Simulation summary

At the PET-OMAD-S (machine-learned potential) level, cadmium silicon phosphide (space group No. 122) (ε_[100] = +1.5%, uniaxial) (remark: without LO-TO splitting) shows a highest zone-center phonon frequency of 470 cm⁻¹.
At the r2SCAN level, Sn5S2Te3 (space group No. 8) (remark: without LO-TO splitting) shows a highest zone-center phonon frequency of 209 cm⁻¹.
According to MACE-MPA-0 (machine-learned potential), Fe2BaC2 (space group No. 139) (biaxial ε_∥ = -3%, (001) plane) (remark: without LO-TO splitting) has a highest zone-center phonon frequency of 555 cm⁻¹.
According to HISS+SOC, LiSrAs (space group P4/nmm) (remark: without LO-TO splitting) has a highest zone-center phonon frequency of 397 cm⁻¹.